Q: What does LDA give for SnGeS2 (Pmn21) (at 2 GPa)?
A: The lowest optical phonon at the zone centre (negative if imaginary) is 54.77 cm⁻¹.

Q: What does PBEsol give for CdZn3SO3 (Pm)?
A: The lowest optical phonon at the zone centre (negative if imaginary) is 41.67 cm⁻¹.

Q: What does PET-OMAD-S (machine-learned potential) give for TaSi2 (I4/mmm, tetragonal) (in the ZrSi2 lattice)?
A: The lowest optical phonon at the zone centre (negative if imaginary) is 173.6 cm⁻¹.

Q: What does PBE give for ordered Mg0.5Hg0.5S (P4/mmm, tetragonal)?
A: The lowest optical phonon at the zone centre (negative if imaginary) is 71.29 cm⁻¹.

Q: What does rigid-ion Morse (force field) give for TiSiO4 (Pmc21)?
A: The lowest optical phonon at the zone centre (negative if imaginary) is 28.12 cm⁻¹.

Task: estimate the PET-OMAD-S (machine-learned potential) result for a two-dimensional (2D) nanosheet of GeSe.
Answer: lowest optical phonon at the zone centre (negative if imaginary) 72.79 cm⁻¹

Q: What does PBEsol give for RbTlPtI6 (F-43m, cubic)?
A: The lowest optical phonon at the zone centre (negative if imaginary) is -35.54 cm⁻¹.

Q: What does PBEsol give for YSc2N3 (Immm, orthorhombic) (+1% axial strain along [100] at fixed cross-section)?
A: The lowest optical phonon at the zone centre (negative if imaginary) is 125.3 cm⁻¹.

Q: What does PBE give for ordered Sn0.125Si0.375Ge0.5 (P-43m, cubic) (biaxially strained by +2% in the (001) plane)?
A: The lowest optical phonon at the zone centre (negative if imaginary) is 74.57 cm⁻¹.

Task: estimate the r2SCAN result for MgCd5Te6 (P3m1, trigonal).
Answer: lowest optical phonon at the zone centre (negative if imaginary) 18.62 cm⁻¹

Task: estimate the PBEsol result for MgZnSn2O6 (R3, rhombohedral).
Answer: lowest optical phonon at the zone centre (negative if imaginary) 124.3 cm⁻¹

Task: estimate the MACE-MPA-0 (machine-learned potential) result for a two-dimensional (2D) nanosheet of GaSe (both in-plane lattice constants changed by +4%).
Answer: lowest optical phonon at the zone centre (negative if imaginary) 51.66 cm⁻¹

Task: estimate the PET-OMat-S (machine-learned potential) result for a two-dimensional (2D) nanosheet of InS (both in-plane lattice constants changed by +0.75%).
Answer: lowest optical phonon at the zone centre (negative if imaginary) 40.79 cm⁻¹

Task: estimate the Stillinger-Weber (force field) result for Cd2Zn2S3Se (P3m1, trigonal) (biaxially strained by -3% in the (0001) plane).
Answer: lowest optical phonon at the zone centre (negative if imaginary) 56.31 cm⁻¹

Task: estimate the r2SCAN+rVV10 result for 1T-TaSe2.
Answer: lowest optical phonon at the zone centre (negative if imaginary) 149.0 cm⁻¹

Q: What does LDA give for ordered ZnSe0.5Te0.5 (P3m1, trigonal)?
A: The lowest optical phonon at the zone centre (negative if imaginary) is 45.14 cm⁻¹.

Task: estimate the PBE+D3(BJ) result for Pd3P2S8 (P-3m1, trigonal) (biaxially strained by -1.5% in the (0001) plane).
Answer: lowest optical phonon at the zone centre (negative if imaginary) 78.74 cm⁻¹, mean electronic relative permittivity 7.423 and long-wavelength refractive index (mean over directions) 2.724

Q: What does LDA give for w-AlN (uniaxially strained by -1% along [11-20])?
A: The lowest optical phonon at the zone centre (negative if imaginary) is 236.3 cm⁻¹.

Task: estimate the PBE result for PdAs2 (Pa-3, cubic).
Answer: lowest optical phonon at the zone centre (negative if imaginary) 87.08 cm⁻¹

Task: estimate the PBEsol result for a two-dimensional (2D) nanosheet of HfSiTe (both in-plane lattice constants changed by +2%).
Answer: lowest optical phonon at the zone centre (negative if imaginary) 58.69 cm⁻¹

Task: estimate the SevenNet-l3i5 (machine-learned potential) result for Cu4GeSiO8 (P3m1, trigonal).
Answer: lowest optical phonon at the zone centre (negative if imaginary) -141.6 cm⁻¹

Q: What does PET-MAD-S 1.6 (machine-learned potential) give for ordered Sn0.5Ge0.5O2 (Cmmm, orthorhombic)?
A: The lowest optical phonon at the zone centre (negative if imaginary) is 136.9 cm⁻¹.

Task: estimate the PBEsol result for a two-dimensional (2D) nanosheet of GeBi2Te4 (both in-plane lattice constants changed by +1%).
Answer: lowest optical phonon at the zone centre (negative if imaginary) 31.14 cm⁻¹

Q: What does PET-OMAD-S (machine-learned potential) give for MgAgCu (Imma)?
A: The lowest optical phonon at the zone centre (negative if imaginary) is 18.27 cm⁻¹.

Q: What does PET-OMat-S (machine-learned potential) give for YScAlN3 (Cmmm)?
A: The lowest optical phonon at the zone centre (negative if imaginary) is -237.6 cm⁻¹.

Q: What does PET-MAD-S 1.6 (machine-learned potential) give for In2B2N3P (Cm, monoclinic)?
A: The lowest optical phonon at the zone centre (negative if imaginary) is -386.2 cm⁻¹.

Task: estimate the EAM (force field) result for WMo (Cmmm) (+1.6% uniaxial strain along [001]).
Answer: lowest optical phonon at the zone centre (negative if imaginary) 142.7 cm⁻¹

Task: estimate the MACE-MPA-0 (machine-learned potential) result for a two-dimensional (2D) nanosheet of MgO.
Answer: lowest optical phonon at the zone centre (negative if imaginary) 220.5 cm⁻¹

Q: What does PBEsol give for GaBP2 (P3m1) (+1.6% biaxial strain in the (0001) plane)?
A: The lowest optical phonon at the zone centre (negative if imaginary) is 115.7 cm⁻¹.

Q: What does PBEsol give for GaAl2Sb3 (I-4m2) (+1% uniaxial strain along [001], other dimensions held)?
A: The lowest optical phonon at the zone centre (negative if imaginary) is 54.00 cm⁻¹.

Q: What does PET-OMat-S (machine-learned potential) give for a two-dimensional (2D) nanosheet of MoSSe (both in-plane lattice constants changed by +1.5%)?
A: The lowest optical phonon at the zone centre (negative if imaginary) is 122.3 cm⁻¹.

Task: estimate the LDA result for CuAu-ordered AgInSe2 ((110) in-plane biaxial strain of +3%, no out-of-plane cell relaxation).
Answer: lowest optical phonon at the zone centre (negative if imaginary) 42.51 cm⁻¹